First-principles data

Task: estimate the r²SCAN + Landauer transport result for the Cu(111)/Rh(111) interface between fcc Cu and fcc Rh (stack order bottom → top, 13:12 coincidence-lattice match, strained by at most 1.1%, twist angle 16° between consecutive crystals' close-packed rows) (remark: this method missed its lab check; an idealized interface; it has moments that may be an artifact).
Answer: specific resistance 0.422 fΩ m², mean electron reflectivity seen from the lower Cu 17.9 %, mean probability of electron backscattering into the upper Rh for incidence from that side 59.4 % and specific Landauer conductance (per unit area) 0.9139 ×10¹⁵ S/m²

Task: estimate the LAK + Landauer transport result for the Σ7 (321)[-111] symmetric tilt grain boundary in CsCl-type NiAl (remark: the same calculation in r2SCAN missed its lab check on pure metals' clean boundaries).
Answer: specific resistance 0.793 fΩ m², average electron reflection coefficient 45.2 % and specific Landauer conductance (per unit area) 0.5703 ×10¹⁵ S/m²

Task: estimate the PBEsol + Landauer transport result for the Σ31 (7-32)[11-2] symmetric tilt grain boundary in bcc Nb (remark: the same calculation in r2SCAN missed its lab check).
Answer: specific resistance 0.513 fΩ m², average electron reflection coefficient 49.6 % and specific Landauer conductance (per unit area) 0.9665 ×10¹⁵ S/m²

Task: estimate the r²SCAN + Landauer transport result for the metal-to-metal interface of fcc Cu(111) with an interfacial H dose of 7.5 × 10¹⁴ at/cm² (lower layer first, close-packed directions parallel, aligned electrodes) (remark: this method missed its lab check on sharp joins of pure metals; an idealized interface).
Answer: specific resistance 0.146 fΩ m², average electron reflection coefficient 14.0 % and specific Landauer conductance (per unit area) 0.9593 ×10¹⁵ S/m²

Task: estimate the PBEsol + Landauer transport result for the asymmetric 21.8° grain boundary (1 -5 3)/(1 -17 5) (Σ21) in fcc Al (remark: the same calculation in r2SCAN missed its lab check).
Answer: specific resistance 0.287 fΩ m², 1 − T̄ for electrons incident from the (1 $\bar{5}$ 3) grain (T̄ = mean transmission probability) 29.3 %, 1 − T̄ for electrons incident from the (1 $\bar{1}$7 5) grain (T̄ = mean transmission probability) 30.9 % and specific Landauer conductance (per unit area) 1.051 ×10¹⁵ S/m²

Q: What does LAK + Landauer transport give for the (33$\bar{6}$5)[1$\bar{1}$00] symmetric tilt grain boundary of hcp Ru (remark: the same calculation in r2SCAN missed its lab check)?
A: The specific resistance is 0.550 fΩ m², the average electron reflection coefficient is 47.6 % and the specific Landauer conductance (per unit area) is 0.8664 ×10¹⁵ S/m².

Q: What does LAK + Landauer transport give for the Mo/Ru/Mo structure with (110)-oriented bcc Mo on both sides of 7 monolayers of (0001)-oriented hcp Ru (stack listed bottom to top, 14:15:14 surface unit cells, maximum strain 1.8%, twist between close-packed rows of successive crystals 11° then 11°) (remark: the same calculation in r2SCAN missed its lab check on sharp joins of pure metals; an idealized interface)?
A: The specific resistance is 1.54 fΩ m², the average electron reflection coefficient is 63.5 % and the specific Landauer conductance (per unit area) is 0.4125 ×10¹⁵ S/m².

Task: estimate the LAK + Landauer transport result for the CsCl-type RhAl(110) / 4 atomic planes of bcc Ta(110) / CsCl-type RhAl(110) junction (stack listed bottom to top, 4:6:4 surface unit cells, maximum strain 2.7%, twist between close-packed rows of successive crystals 16° then 16°) (remark: the same calculation in r2SCAN missed its lab check on sharp joins of pure metals; an idealized interface).
Answer: specific resistance 10.4 fΩ m², average electron reflection coefficient 81.2 % and specific Landauer conductance (per unit area) 0.07810 ×10¹⁵ S/m²

Task: estimate the PBEsol + Landauer transport result for the Si-terminated fluorite CoSi2(111) / 14.7 O atoms per nm² / Si-terminated fluorite CoSi2(111) junction (listed from the bottom up, close-packed rows parallel, the two leads twinned) (remark: the same calculation in r2SCAN missed its lab check on sharp joins of pure metals; an idealized interface).
Answer: specific resistance 42.9 fΩ m², average electron reflection coefficient 97.3 % and specific Landauer conductance (per unit area) 0.02268 ×10¹⁵ S/m²

Task: estimate the r²SCAN + Landauer transport result for the (22$\bar{4}$5)[1$\bar{1}$00] symmetric tilt grain boundary of hcp Zr (remark: this method missed its lab check; may depend on the cell's size).
Answer: specific resistance 3.48 fΩ m², average electron reflection coefficient 64.7 % and specific Landauer conductance (per unit area) 0.1861 ×10¹⁵ S/m²

Q: What does LAK + Landauer transport give for the interface formed by joining the bcc molybdenum (110) and C49 HfSi$_{2}$ (001) surfaces (stack order bottom → top, 12:3 coincidence-lattice match, strained by at most 2.9%, twist angle 17° between consecutive crystals' close-packed rows) (remark: the same calculation in r2SCAN missed its lab check on sharp joins of pure metals; an idealized interface; may not be converged)?
A: The specific resistance is 3.12 fΩ m², the mean electron reflectivity seen from the lower Mo is 81.4 %, the mean R for electrons entering the interface from the upper HfSi$_{2}$ is 51.6 % and the specific Landauer conductance (per unit area) is 0.2130 ×10¹⁵ S/m².

Task: estimate the r²SCAN + Landauer transport result for fcc iridium(111) electrodes sandwiching roughly 10 Å of melt-quenched Ta$_{3}$SiN$_{2}$ (mean of 3 small samples, listed from the bottom up, close-packed rows parallel, the two leads aligned) (remark: this method missed its lab check on sharp joins of pure metals; a learned potential made the glass).
Answer: specific resistance 4.14 fΩ m²

Q: What does r²SCAN + Landauer transport give for the Σ61 (954)[-111] symmetric tilt grain boundary in fcc Rh (remark: this method missed its lab check; may not be converged)?
A: The specific resistance is 0.398 fΩ m², the average electron reflection coefficient is 47.9 % and the specific Landauer conductance (per unit area) is 1.203 ×10¹⁵ S/m².

Q: What does PBEsol + spin-orbit coupling + Landauer transport give for the Σ77 (645)[11-2] symmetric tilt grain boundary in CsCl-type IrAl (remark: the same calculation in r2SCAN missed its lab check on pure metals' clean boundaries; may not be converged)?
A: The specific resistance is 6.90 fΩ m², the average electron reflection coefficient is 67.9 % and the specific Landauer conductance (per unit area) is 0.09844 ×10¹⁵ S/m².

Task: estimate the LAK + Landauer transport result for the asymmetric 91° grain boundary (9 -1 2)/(0 1 -5) in C11b MoSi2 (remark: the same calculation in r2SCAN missed its lab check on pure metals' clean boundaries; sensitive to the cell, as the crystal has few channels).
Answer: specific resistance 25.3 fΩ m², 1 − T̄ for electrons incident from the (9 $\bar{1}$ 2) grain (T̄ = mean transmission probability) 71.5 %, 1 − T̄ for electrons incident from the (0 1 $\bar{5}$) grain (T̄ = mean transmission probability) 75.3 % and specific Landauer conductance (per unit area) 0.02906 ×10¹⁵ S/m²

Q: What does LAK + Landauer transport give for the fcc Rh(001) / 4 atomic planes of rock-salt TiN(001) / fcc Rh(001) junction (stack listed bottom to top, 5:4:5 surface unit cells, maximum strain 0.3%, twist between close-packed rows of successive crystals 27° then 27°) (remark: the same calculation in r2SCAN missed its lab check on sharp joins of pure metals; an idealized interface)?
A: The specific resistance is 2.71 fΩ m², the average electron reflection coefficient is 86.6 % and the specific Landauer conductance (per unit area) is 0.3201 ×10¹⁵ S/m².

Task: estimate the PBEsol + spin-orbit coupling + Landauer transport result for the asymmetric 35.4° grain boundary (1 -4 1)/(-11 -4 5) (Σ27) in bcc Ta (remark: the same calculation in r2SCAN missed its lab check).
Answer: specific resistance 0.824 fΩ m², 1 − T̄ for electrons incident from the (1 $\bar{4}$ 1) grain (T̄ = mean transmission probability) 59.8 %, 1 − T̄ for electrons incident from the ($\bar{1}$1 $\bar{4}$ 5) grain (T̄ = mean transmission probability) 59.2 % and specific Landauer conductance (per unit area) 0.7217 ×10¹⁵ S/m²

Q: What does PBEsol + Landauer transport give for the (1 0 0) antiphase boundary with Rh excess and displacement vector 1/2[1 $\bar{1}$ 1] in CsCl-structured RhAl (remark: the same calculation in r2SCAN missed its lab check on pure metals' clean boundaries)?
A: The specific resistance is 5.05 fΩ m², the average electron reflection coefficient is 70.8 % and the specific Landauer conductance (per unit area) is 0.1403 ×10¹⁵ S/m².

Task: estimate the r²SCAN + Landauer transport result for the Σ9 (110)/(-7-78)[1-10] asymmetric tilt grain boundary in bcc Mo (remark: this method missed its lab check; may not be converged).
Answer: specific resistance 1.02 fΩ m², 1 − T̄ for electrons incident from the (110) grain (T̄ = mean transmission probability) 53.7 %, 1 − T̄ for electrons incident from the ($\bar{7}$$\bar{7}$8) grain (T̄ = mean transmission probability) 55.6 % and specific Landauer conductance (per unit area) 0.5362 ×10¹⁵ S/m²

Q: What does r²SCAN + Landauer transport give for the (110)/(110) interface of body-centered cubic tantalum and CsCl-type NiAl (listed from the bottom up, matched at 6:4 surface cells, each crystal's close-packed rows turned from the last one's by 16°) (remark: this method missed its lab check on sharp joins of pure metals; an idealized interface)?
A: The specific resistance is 1.10 fΩ m², the mean electron reflectivity seen from the lower Ta is 68.8 %, the mean R for electrons entering the interface from the upper NiAl is 48.2 % and the specific Landauer conductance (per unit area) is 0.5326 ×10¹⁵ S/m².

Q: What does r²SCAN + Landauer transport give for the C54 TiSi2(001) / rock-salt TiN(001) junction (layers listed bottom to top, 7:15 surface-cell match, strain up to 1.5%, close-packed rows of each crystal rotated 2° from those of the previous one, a < b < c setting) (remark: this method missed its lab check on sharp joins of pure metals; an idealized interface; a lower structure may exist)?
A: The specific resistance is 2.09 fΩ m², the mean electron reflection coefficient for incidence from the bottom TiSi$_{2}$ layer is 46.0 %, the mean R for electrons entering the interface from the upper TiN is 74.4 % and the specific Landauer conductance (per unit area) is 0.2877 ×10¹⁵ S/m².

Task: estimate the LAK + Landauer transport result for the fcc Au Σ3 [1$\bar{1}$0] ATGB with (55$\bar{7}$)/($\bar{1}$$\bar{1}$3) planes (remark: the same calculation in r2SCAN missed its lab check; a lower structure may exist; may depend on the cell's size).
Answer: specific resistance 0.225 fΩ m², 1 − T̄ for electrons incident from the (55$\bar{7}$) grain (T̄ = mean transmission probability) 15.1 %, 1 − T̄ for electrons incident from the ($\bar{1}$$\bar{1}$3) grain (T̄ = mean transmission probability) 17.4 % and specific Landauer conductance (per unit area) 0.7241 ×10¹⁵ S/m²

Task: estimate the PBEsol + spin-orbit coupling + Landauer transport result for the Σ65 (11 3 0)[001] symmetric tilt grain boundary in bcc W (remark: the same calculation in r2SCAN missed its lab check).
Answer: specific resistance 1.08 fΩ m², average electron reflection coefficient 46.7 % and specific Landauer conductance (per unit area) 0.4312 ×10¹⁵ S/m²

Q: What does PBEsol + Landauer transport give for the Σ7 (312) twin boundary in B20 CoSi (remark: the same calculation in r2SCAN missed its lab check on pure metals' clean boundaries; sensitive to the cell, as the crystal has few channels; its magnetic state is unsure)?
A: The specific resistance is 32.3 fΩ m², the average electron reflection coefficient is 71.0 % and the specific Landauer conductance (per unit area) is 0.02201 ×10¹⁵ S/m².

Task: estimate the LAK + Landauer transport result for 7 S atoms per nm² between two MnP-type NiSi(010) crystals (stacking from bottom to top, close-packed rows parallel) (remark: the same calculation in r2SCAN missed its lab check on sharp joins of pure metals; an idealized interface).
Answer: specific resistance 3.17 fΩ m², average electron reflection coefficient 63.7 % and specific Landauer conductance (per unit area) 0.2011 ×10¹⁵ S/m²

Task: estimate the PBEsol + Landauer transport result for the bcc Mo(110) / D513 Cu2Al3(11-20) junction (listed from the bottom up, matched at 11:2 surface cells, strained by up to 2.3%, each crystal's close-packed rows turned from the last one's by 9°) (remark: the same calculation in r2SCAN missed its lab check on sharp joins of pure metals; an idealized interface; a lower structure may exist).
Answer: specific resistance 2.07 fΩ m², mean electron reflectivity seen from the lower Mo 75.6 %, mean R for electrons entering the interface from the upper Cu$_{2}$Al$_{3}$ 50.6 % and specific Landauer conductance (per unit area) 0.3046 ×10¹⁵ S/m²

Q: What does LAK + Landauer transport give for the rock-salt ZrN(001) / hcp Ru(0001) junction (stack order bottom → top, 3:5 coincidence-lattice match, strained by at most 1.1%, twist angle 14° between consecutive crystals' close-packed rows) (remark: the same calculation in r2SCAN missed its lab check on sharp joins of pure metals; an idealized interface)?
A: The specific resistance is 2.33 fΩ m², the mean electron reflection coefficient for incidence from the bottom ZrN layer is 69.5 %, the mean probability of electron backscattering into the upper Ru for incidence from that side is 80.9 % and the specific Landauer conductance (per unit area) is 0.3232 ×10¹⁵ S/m².

Task: estimate the PBEsol + spin-orbit coupling + Landauer transport result for the fcc Cu(111) / Al3W-terminated P6322 Al5W(10-10) junction (stack order bottom → top, 8:1 coincidence-lattice match, strained by at most 1.9%, twist angle 8° between consecutive crystals' close-packed rows) (remark: the same calculation in r2SCAN missed its lab check on sharp joins of pure metals; an idealized interface).
Answer: specific resistance 2.93 fΩ m², mean electron reflectivity seen from the lower Cu 81.9 %, mean R for electrons entering the interface from the upper Al$_{5}$W 36.4 % and specific Landauer conductance (per unit area) 0.2021 ×10¹⁵ S/m²

Q: What does LAK + Landauer transport give for the hcp Ru(0001)/CsCl-type RuSi(110) interface (bottom-up, matched 15:8 in-plane cells, ≤ 0.8% lattice strain, aligned close-packed directions) (remark: the same calculation in r2SCAN missed its lab check on sharp joins of pure metals; an idealized interface)?
A: The specific resistance is 4.75 fΩ m², the mean electron reflectivity seen from the lower Ru is 90.4 %, the mean R for electrons entering the interface from the upper RuSi is 62.1 % and the specific Landauer conductance (per unit area) is 0.1606 ×10¹⁵ S/m².

Task: estimate the r²SCAN + Landauer transport result for Al substituting for Cu at the asymmetric 37° grain boundary (-4 -3 5)/(-1 0 1) in θ-CuAl2 (lowest-energy configuration found, 3.47 antisites/nm²) (remark: this method missed its lab check on pure metals' clean boundaries).
Answer: specific resistance 0.572 fΩ m², 1 − T̄ for electrons incident from the ($\bar{4}$ $\bar{3}$ 5) grain (T̄ = mean transmission probability) 35.7 %, 1 − T̄ for electrons incident from the ($\bar{1}$ 0 1) grain (T̄ = mean transmission probability) 36.0 % and specific Landauer conductance (per unit area) 0.6276 ×10¹⁵ S/m²

Task: estimate the r²SCAN + Landauer transport result for the bcc Mo(110) / Sc-terminated CrB-type ScSi(010) junction (listed from the bottom up, matched at 12:6 surface cells, strained by up to 1.7%, close-packed rows parallel) (remark: this method missed its lab check on sharp joins of pure metals; an idealized interface).
Answer: specific resistance 3.04 fΩ m², mean electron reflectivity seen from the lower Mo 82.3 %, mean R for electrons entering the interface from the upper ScSi 39.5 % and specific Landauer conductance (per unit area) 0.2001 ×10¹⁵ S/m²

Q: What does PBEsol + Landauer transport give for the CsCl-type NiAl(110) / about 10 Å of melt-quenched Ti2ON / CsCl-type NiAl(110) junction (most stable of 3 small samples, stacking sequence given bottom to top, close-packed rows aligned) (remark: the same calculation in r2SCAN missed its lab check on sharp joins of pure metals; a learned potential made the glass; its magnetic state is unsure)?
A: The specific resistance is 3.98 fΩ m², the average electron reflection coefficient is 80.6 % and the specific Landauer conductance (per unit area) is 0.2027 ×10¹⁵ S/m².